Simulation summary

Formula & Symmetry & Method & Remark & Result \\
\hline
Hf2PbC & P63/mmc & r2SCAN + spin-orbit coupling + Boltzmann transport & the same calculation in r2SCAN missed its lab check & electron-phonon resistivity at 373 K along [100] 18.1 μΩ·cm; ρ$_{ph}$ along the c axis at 373 K 127 μΩ·cm; directionally averaged electron-phonon resistivity at 373 K 25.4 μΩ·cm \\
Ru$_2$Si & Pnma, no. 62 & r2SCAN + Boltzmann transport & this method missed its lab check; the mean free path is too short for Boltzmann transport to be reliable & electron-phonon resistivity at 373 K along [100] 74.7 μΩ·cm; ρ$_{ph}$ along the b axis at 373 K 33.8 μΩ·cm; ρ$_{ph}$ along the c axis at 373 K 60.6 μΩ·cm; directionally averaged electron-phonon resistivity at 373 K 50.4 μΩ·cm \\